According to RPBE on rescaled r2SCAN geometries, a free-standing (111) slab, 3.11 nm thick, of cubic Ir in Fm-3m, No. 225 (slab of 14 atomic layers, ordered O adlayer (7.8 atoms/nm²) on the top surface, 300 K, transport along [10-1]) (remark: not checked against measurements) has a ballistic conductance normalised to width of 57.3 G₀/nm, a ballistic conductance per unit cross-sectional area of 1.41 ×10¹⁵ S/m², a per-area ballistic conductance ratio (G/A)/(G/A)_bulk of 0.709, a conductivity relative to bulk at the same constant relaxation time of 0.521 and a ballistic conductance ratio G/G_clean (same crystallographic direction) of 0.821. At the r2SCAN+rVV10 level, the reaction N-H* + Hf(NMe2)4 → N-Hf(NMe2)3* + HNMe2 (Hf(NMe2)4 = tetrakis(dimethylamido)hafnium) at a full inhibitor layer of trichloro(propyl)silane (bound by Si(nPr)Cl3 + H* → SiC3H7Cl2* + HCl; 2.6 per nm²), less one molecule per cell, on amorphous Si3N4, surface groups: 4.3 NH2/nm² + 4.3 NH/nm² (1.16 nm² periodic slab model) (remark: not checked against measurements; its edge-sharing tetrahedra may be unusually reactive; one patch of a glass that a learned potential made; the slab has a lower form) shows an ETS relative to the separated reactants of 0.50 eV, a surface reaction barrier starting from the adsorbed state of 1.13 eV, a change in transition-state energy on inhibition, inhibited minus uninhibited, most favourable site on each surface of 1.41 eV, an E(adsorbed products) − E(separated reactants) of 0.12 eV and an E(separated products) − E(separated reactants) of 0.09 eV. According to LAK on r2SCAN geometries, an O atom (bonded to 1 Ga and 3 Zn at 1.84 to 2.14 Å) in a-InGaZnO4 (non-defective cell, melt-quench realization 3) (remark: such values missed their lab check; a learned potential made the glass) has an oxygen-17 quadrupolar coupling C_Q of -3.71 MHz. According to harmonic transition-state theory on rev-vdW-DF2, SiCl2N(CH3)2(a) → N(CH3)2(a) + SiCl2(a) at the Si-terminated TaSi2(10-12) surface (remark: this method missed its lab check on barriers; the barrier may be far too high, as the path may not begin at the reactant's lowest pose) has a log10(k1/s⁻¹), forward step, T = 200 °C of 4.3, a log10(k1/s⁻¹), forward step, T = 300 °C of 5.9, a log10(k1/s⁻¹), forward step, T = 400 °C of 7.0 and a log10 kb (s⁻¹ per site, unit coverages) at 300 °C of 7.8. At the ωB97M-V//ωB97X-D3(BJ) level, GeHFCl⁺ formation from gas-phase GeHFCl2 (e⁻ + GeHFCl2 → GeHFCl⁺ + Cl + 2e⁻) (remark: not checked against measurements) shows a 0 K thermochemical threshold energy of 12.52 eV. According to B2GP-PLYP-D3(BJ)//ωB97X-D3(BJ), CaBr⁺ formation from gas-phase CaBr2 (e⁻ + CaBr2 → CaBr⁺ + Br + 2e⁻) (remark: not checked against measurements) has a 0 K thermochemical threshold energy of 10.29 eV. According to r2SCAN+rVV10, an unsupported (011) nanosheet comprising 4 cationic layers of m-ZrO2 (P21/c) (clean surface) (remark: not checked against measurements; the k-mesh can miss a band edge) has an IP (average of both sides) of 6.39 eV, an electron affinity χ (two-surface average) of 2.14 eV and a theoretical bandgap (counting any surface states) of 4.2 eV. At the scalar-relativistic LDA level, a free pair of neutral lanthanum and hafnium atoms (lowest electronic state found, relative to the separated-atom limit) (remark: not checked against measurements) shows an interaction energy ΔE_int at 0.4 Å of 8554.0 eV, an interaction energy ΔE_int at 0.45 Å of 5890.0 eV, an interaction energy ΔE_int at 0.5 Å of 4196.6 eV, an interaction energy ΔE_int at 0.6 Å of 2279.3 eV, an interaction energy ΔE_int at 0.7 Å of 1293.0 eV and an interaction energy ΔE_int at 0.8 Å of 762.2 eV. According to r2SCAN-D4//ωB97X-D3(BJ), the gas-phase dissociative electron attachment e⁻ + CuH(hfac) → Cu(hfac) + H⁻ (hfac: hexafluoroacetylacetonato) (remark: not checked against measurements) has a 0 K thermochemical threshold energy of 1.43 eV. According to PBEsol, a lone Ni ad-atom on Ti(0001) (remark: the program warned about an electronic state) has a shortest distance to an Ti atom at the transition state of the lowest-barrier hop of 2.31 Å, an adatom height at the transition state of the easiest hop, relative to the clean surface's outermost atom of 1.64 Å and an unsigned Hirshfeld spin moment of the adatom in the transition state for the easiest hop of 0.01 μB. At the LDA level, wurtzite-type Al0.67Sc0.33N with yttrium substituted on 8.33% of the cation sites (film orientation (0001), -2% biaxial strain, Al28Sc16Y4N48 simulation cell, one quasi-random structure) (remark: the same calculation in r2SCAN+rVV10 missed its lab check) shows a kt2 (electromechanical coupling) of 16.2 %. According to B2GP-PLYP-D3(BJ)//ωB97X-D3(BJ), the gas-phase dissociative ionization e⁻ + GeCl3(NEtMe) → GeCl2(NEtMe) + Cl⁺ + 2 e⁻ (remark: not checked against measurements) has a 0 K thermochemical threshold energy of 16.64 eV. According to optB88-vdW//rev-vdW-DF2, the reaction Ru(dmbd)(CO)3* → Ru(dmbd)(CO)2* + CO* on Ru(0001) precovered with 7.5 H per nm² (1.59 nm² cell, dmbd: 2,3-dimethylbutadiene) (remark: the same calculation in rev-vdW-DF2 missed its lab check on clean surfaces' barriers) has a saddle-point energy with respect to the gaseous reactant of -3.21 eV and a transition-state energy relative to that on the clean surface, both referenced to the gas phase of 0.15 eV. At the LC-ωPBE-D3(BJ)/SMD//B3LYP-D4 with no outer waters level, the aqueous conversion of [In(C2H3N)(H2O)5]³⁺ (octahedral, singlet, ligand bound by 1 N) to [In(C2H3N)(H2O)6]³⁺ (pentagonal bipyramidal, singlet, ligand bound by 1 N) (balanced by liquid water; ligand, in any protonation state: acetonitrile) (remark: not checked against measurements) shows a standard Gibbs energy change at 25 °C of 27.2 kJ/mol. According to rev-vdW-DF2, AlH3(N(CH3)3) adsorbed on Al/Ni-terminated NiAl(110) precovered with 8.5 CO per nm² (periodic surface cell of 0.94 square nanometres) (remark: this method missed its lab check on clean surfaces) has an adsorption energy ΔE_ads (exothermic negative) of -0.83 eV and a shift in adsorption energy vs. the clean surface (positive if weaker) of 1.11 eV. According to optB88-vdW//rev-vdW-DF2, Ta3O8 in Pmma (remark: not checked against measurements; open d shells are described poorly without a U) has a heat of formation at 298 K from solid tantalum and O2 gas at 1 bar, with harmonic phonons of -2.875 eV atom⁻¹.